Computed values

## monoclinic ordered BeSnAs0.5P1.5 in C2
r²SCAN+rVV10 results
lattice thermal conductivity along the a axis at 300 K from the Boltzmann transport equation with r2SCAN: 27.24 W m-1 K-1
b-axis κ_l at T = 300 K obtained by solving the BTE with the r²SCAN functional: 27.66 W m-1 K-1
c-axis lattice thermal conductivity at 300 K from the Boltzmann transport equation with r2SCAN: 29.29 W m-1 K-1
Λ_50 at 300 K (phonon BTE, r2SCAN): 416.5 nm
direction-averaged phonon thermal conductivity of the isotopically pure crystal at 300 K from the Boltzmann transport equation with r2SCAN: 31.19 W m-1 K-1
Γ_4ph/Γ_total of heat-carrying phonons at 300 K (r2SCAN, BTE): 5.7 %

## wurtz-stannite CdCu2SiS4
DFT (r2SCAN) results
lattice thermal conductivity along the a axis at 300 K from the Boltzmann transport equation with r2SCAN: 4.25 W m-1 K-1
b-axis κ_l at T = 300 K obtained by solving the BTE with the r²SCAN functional: 3.22 W m-1 K-1
c-axis lattice thermal conductivity at 300 K from the Boltzmann transport equation with r2SCAN: 4.25 W m-1 K-1
Λ_50 at 300 K (phonon BTE, r2SCAN): 150.7 nm
direction-averaged phonon thermal conductivity of the isotopically pure crystal at 300 K from the Boltzmann transport equation with r2SCAN: 3.94 W m-1 K-1
Γ_4ph/Γ_total of heat-carrying phonons at 300 K (r2SCAN, BTE): 13.3 %

## Na3ScBr6 in P-31c
DFT (r2SCAN) results
lattice thermal conductivity along the a axis at 300 K from the Boltzmann transport equation with r2SCAN: 0.46 W m-1 K-1
b-axis κ_l at T = 300 K obtained by solving the BTE with the r²SCAN functional: 0.46 W m-1 K-1
c-axis lattice thermal conductivity at 300 K from the Boltzmann transport equation with r2SCAN: 0.58 W m-1 K-1
Λ_50 at 300 K (phonon BTE, r2SCAN): 12.1 nm
direction-averaged phonon thermal conductivity of the isotopically pure crystal at 300 K from the Boltzmann transport equation with r2SCAN: 0.50 W m-1 K-1
Γ_4ph/Γ_total of heat-carrying phonons at 300 K (r2SCAN, BTE): 17.0 %

## orthorhombic Zn2PN3 in Cmc2_1
DFT (r2SCAN) results
lattice thermal conductivity along the a axis at 300 K from the Boltzmann transport equation with r2SCAN: 29.76 W m-1 K-1
b-axis κ_l at T = 300 K obtained by solving the BTE with the r²SCAN functional: 27.01 W m-1 K-1
c-axis lattice thermal conductivity at 300 K from the Boltzmann transport equation with r2SCAN: 33.76 W m-1 K-1
Λ_50 at 300 K (phonon BTE, r2SCAN): 342.5 nm
direction-averaged phonon thermal conductivity of the isotopically pure crystal at 300 K from the Boltzmann transport equation with r2SCAN: 31.61 W m-1 K-1
Γ_4ph/Γ_total of heat-carrying phonons at 300 K (r2SCAN, BTE): 5.0 %

## monoclinic ScOF in P21/c
DFT (r2SCAN) results
lattice thermal conductivity along the a axis at 300 K from the Boltzmann transport equation with r2SCAN: 6.52 W m-1 K-1
b-axis κ_l at T = 300 K obtained by solving the BTE with the r²SCAN functional: 8.20 W m-1 K-1
c-axis lattice thermal conductivity at 300 K from the Boltzmann transport equation with r2SCAN: 9.14 W m-1 K-1
Λ_50 at 300 K (phonon BTE, r2SCAN): 10.3 nm
direction-averaged phonon thermal conductivity of the isotopically pure crystal at 300 K from the Boltzmann transport equation with r2SCAN: 8.02 W m-1 K-1
Γ_4ph/Γ_total of heat-carrying phonons at 300 K (r2SCAN, BTE): 8.0 %

## trigonal ordered Cd0.25Zn0.75O in P3m1
DFT (r2SCAN) results
lattice thermal conductivity along the a axis at 300 K from the Boltzmann transport equation with r2SCAN: 15.49 W m-1 K-1
b-axis κ_l at T = 300 K obtained by solving the BTE with the r²SCAN functional: 15.49 W m-1 K-1
c-axis lattice thermal conductivity at 300 K from the Boltzmann transport equation with r2SCAN: 6.96 W m-1 K-1
Λ_50 at 300 K (phonon BTE, r2SCAN): 31.0 nm
direction-averaged phonon thermal conductivity of the isotopically pure crystal at 300 K from the Boltzmann transport equation with r2SCAN: 13.42 W m-1 K-1
Γ_4ph/Γ_total of heat-carrying phonons at 300 K (r2SCAN, BTE): 15.0 %

## LiCu2PS4 in I-42m
DFT (r2SCAN) results
lattice thermal conductivity along the a axis at 300 K from the Boltzmann transport equation with r2SCAN: 4.79 W m-1 K-1
b-axis κ_l at T = 300 K obtained by solving the BTE with the r²SCAN functional: 4.79 W m-1 K-1
c-axis lattice thermal conductivity at 300 K from the Boltzmann transport equation with r2SCAN: 5.36 W m-1 K-1
Λ_50 at 300 K (phonon BTE, r2SCAN): 93.9 nm
direction-averaged phonon thermal conductivity of the isotopically pure crystal at 300 K from the Boltzmann transport equation with r2SCAN: 5.01 W m-1 K-1
Γ_4ph/Γ_total of heat-carrying phonons at 300 K (r2SCAN, BTE): 14.2 %

## hexagonal CuLa3SiSe7 in P6_3
r²SCAN+rVV10 results
lattice thermal conductivity along the a axis at 300 K from the Boltzmann transport equation with r2SCAN: 1.73 W m-1 K-1
b-axis κ_l at T = 300 K obtained by solving the BTE with the r²SCAN functional: 1.73 W m-1 K-1
c-axis lattice thermal conductivity at 300 K from the Boltzmann transport equation with r2SCAN: 2.18 W m-1 K-1
Λ_50 at 300 K (phonon BTE, r2SCAN): 36.9 nm
direction-averaged phonon thermal conductivity of the isotopically pure crystal at 300 K from the Boltzmann transport equation with r2SCAN: 1.91 W m-1 K-1
Γ_4ph/Γ_total of heat-carrying phonons at 300 K (r2SCAN, BTE): 4.8 %

## Rb2B2Se7 in C2/c
DFT (r2SCAN) results
lattice thermal conductivity along the a axis at 300 K from the Boltzmann transport equation with r2SCAN: 0.61 W m-1 K-1
b-axis κ_l at T = 300 K obtained by solving the BTE with the r²SCAN functional: 0.38 W m-1 K-1
c-axis lattice thermal conductivity at 300 K from the Boltzmann transport equation with r2SCAN: 0.51 W m-1 K-1
Λ_50 at 300 K (phonon BTE, r2SCAN): 15.5 nm
direction-averaged phonon thermal conductivity of the isotopically pure crystal at 300 K from the Boltzmann transport equation with r2SCAN: 0.62 W m-1 K-1
Γ_4ph/Γ_total of heat-carrying phonons at 300 K (r2SCAN, BTE): 13.0 %

## tetragonal AlGaBeTe4 in I-4
DFT (r2SCAN) results
lattice thermal conductivity along the a axis at 300 K from the Boltzmann transport equation with r2SCAN: 8.27 W m-1 K-1
b-axis κ_l at T = 300 K obtained by solving the BTE with the r²SCAN functional: 8.27 W m-1 K-1
c-axis lattice thermal conductivity at 300 K from the Boltzmann transport equation with r2SCAN: 8.74 W m-1 K-1
Λ_50 at 300 K (phonon BTE, r2SCAN): 93.0 nm
direction-averaged phonon thermal conductivity of the isotopically pure crystal at 300 K from the Boltzmann transport equation with r2SCAN: 8.95 W m-1 K-1
Γ_4ph/Γ_total of heat-carrying phonons at 300 K (r2SCAN, BTE): 7.7 %

## ScIn3S6 in R3
DFT (r2SCAN) results
lattice thermal conductivity along the a axis at 300 K from the Boltzmann transport equation with r2SCAN: 2.61 W m-1 K-1
b-axis κ_l at T = 300 K obtained by solving the BTE with the r²SCAN functional: 2.61 W m-1 K-1
c-axis lattice thermal conductivity at 300 K from the Boltzmann transport equation with r2SCAN: 3.11 W m-1 K-1
Λ_50 at 300 K (phonon BTE, r2SCAN): 56.1 nm
direction-averaged phonon thermal conductivity of the isotopically pure crystal at 300 K from the Boltzmann transport equation with r2SCAN: 2.78 W m-1 K-1
Γ_4ph/Γ_total of heat-carrying phonons at 300 K (r2SCAN, BTE): 6.8 %

## monoclinic CaSiO3 in P2_1/c
DFT (r2SCAN) results
lattice thermal conductivity along the a axis at 300 K from the Boltzmann transport equation with r2SCAN: 2.09 W m-1 K-1
b-axis κ_l at T = 300 K obtained by solving the BTE with the r²SCAN functional: 2.29 W m-1 K-1
c-axis lattice thermal conductivity at 300 K from the Boltzmann transport equation with r2SCAN: 1.90 W m-1 K-1
Λ_50 at 300 K (phonon BTE, r2SCAN): 8.2 nm
direction-averaged phonon thermal conductivity of the isotopically pure crystal at 300 K from the Boltzmann transport equation with r2SCAN: 2.06 W m-1 K-1
Γ_4ph/Γ_total of heat-carrying phonons at 300 K (r2SCAN, BTE): 14.4 %
lab value: CaSiO3 (wollastonite, P-1): thermal conductivity 2.5 W/(m K)